Calculated properties

amorphous InGaZnO₄, O atom (bonded to 1 In and 2 Ga; to 1 In, 1 Ga and 1 Zn without the defect; 2.82 Å from the defect) at interstitial H (charge -1; as H on metal; nearest metals Zn at 1.7 Å, In at 2.1 Å, Zn at 2.9 Å, Ga at 3.0 Å and In at 3.2 Å) by DFT-r2SCAN (remark: such values missed their lab check; a learned potential made the glass; usually not the lowest form at this charge; includes a lasting rearrangement of the glass) => quadrupole coupling C_Q of ¹⁷O 4.28 MHz, field-gradient asymmetry η 0.62